DFT results

GGA-PBEsol run on C49-Si2Ti finished: lowest optical phonon frequency at Γ (imaginary shown as negative) = 196.6 1/cm
HSE06 run on Ra2ZnTeO6 [Fm-3m] finished: lowest optical phonon frequency at Γ (imaginary shown as negative) = 101.0 1/cm
rVV10 run on rhombohedral intermetallic Ba2GaAl [R3m] finished: lowest optical phonon frequency at Γ (imaginary shown as negative) = 48.31 1/cm
r²SCAN run on rhombohedral Mg2Cd2HgTe5 (magnesium cadmium mercury telluride) [R3m] finished: lowest optical phonon frequency at Γ (imaginary shown as negative) = 18.64 1/cm, κ_lat ⊥ c at 300 K = 2.817 W/m·K
r²SCAN run on tetragonal Cd2GeP4Sn [I-4], (100) biaxial strain, ε = +1.2% finished: lowest optical phonon frequency at Γ (imaginary shown as negative) = 62.65 1/cm
r²SCAN run on rhombohedral Cd2SSe4Zn3 [R3m], (11-20) biaxial strain, ε = -1.5% finished: lowest optical phonon frequency at Γ (imaginary shown as negative) = 26.76 1/cm
r²SCAN run on chalcopyrite CuGaSe2 finished: lowest optical phonon frequency at Γ (imaginary shown as negative) = 65.49 1/cm, orientation-averaged phonon thermal conductivity at 300 K = 8.327 W/m·K, κ_lat ⊥ c at 300 K = 8.158 W/m·K, lattice thermal conductivity κ_L along c at 300 K = 8.665 W/m·K, mean κ_lat of the monoisotopic crystal at T = 300 K = 8.401 W/m·K
HSE06 run on cubic Mn6AlGaN2 (manganese aluminum gallium nitride) [Fm-3m] (remark: doubtful) finished: lowest optical phonon frequency at Γ (imaginary shown as negative) = 94.80 1/cm
GGA-PBEsol run on monoclinic Cs2Li3I5 (cesium lithium iodide) [C2/m], P = 2 GPa finished: lowest optical phonon frequency at Γ (imaginary shown as negative) = 37.44 1/cm, mean high-frequency relative permittivity = 3.756, directionally averaged long-wavelength refractive index = 1.938
r²SCAN run on tetragonal BaRh2GaAs (barium rhodium gallium arsenide) [I4mm], +1% biaxial strain in (100), no Poisson relaxation finished: lowest optical phonon frequency at Γ (imaginary shown as negative) = 83.57 1/cm
r²SCAN run on trigonal BaZnO2 (barium zinc oxide) [P3_121], under uniaxial strain of -3.6% in the [0001] direction, other dimensions fixed finished: lowest optical phonon frequency at Γ (imaginary shown as negative) = 81.97 1/cm, mean high-frequency relative permittivity = 3.889, directionally averaged long-wavelength refractive index = 1.972, signed birefringence (n_ε − n_ω) = 0.005
GGA-PBEsol run on hexagonal WGe2 (tungsten germanide) [P6_222] finished: lowest optical phonon frequency at Γ (imaginary shown as negative) = 111.5 1/cm